First-principles data

H atom adsorbed on the Ir(211) surface by rev-vdW-DF2 (remark: this method missed its lab check) => formation energy with H2(g) as the reference state -0.77 eV
Mo(111) with adsorbed CH3C(CH2)(CH3)N by RPBE//rev-vdW-DF2 (remark: the same calculation in rev-vdW-DF2 missed its lab check) => formation energy relative to CH4(g), NH3(g) and H2(g) 3.91 eV
hydrogen adatom on hydrogen-precovered rhodium (111) (11.9 × 10¹⁴ preadsorbed atoms/cm²), 1.01 nm² cell by optB88-vdW//rev-vdW-DF2 (remark: the same calculation in rev-vdW-DF2 missed its lab check on clean surfaces) => formation energy with H2(g) as the reference state -0.39 eV, adsorption energy difference from the bare surface (positive if weaker) 0.07 eV
V_O in a-InGaZnO4, mean over sites, Fermi level at the conduction band minimum, against ½O2 by DD-PBE0 (remark: a learned potential made the glass; not checked against measurements; some of its traps are shallow in r2SCAN, and may ionise in a larger cell) => E_form, charge state 0 3.57 eV
Ru(0001) with adsorbed ZnCl by optB88-vdW//rev-vdW-DF2 (remark: the same calculation in rev-vdW-DF2 missed its lab check; some starts fell apart, so it may be short-lived) => formation energy, ΔE_form, using solid Zn, HCl gas and H2 gas as references -1.71 eV
interstitial O in amorphous Ga-Zn oxide (Ga:Zn = 1:5), at a site where it rests at charge 0 as a peroxide ion, with O bonded to Zn at 1.99 Å, Zn at 2.02 Å, and O bonded to Zn at 2.05 Å, Zn at 2.12 Å, Fermi level at the conduction band minimum, against ½O2 by HSE06 hybrid DFT (remark: a learned potential made the glass; not checked against measurements, and a related check on crystals missed; a single hole may be bound too weakly; one site in one model) => E_form, charge state -1 -0.56 eV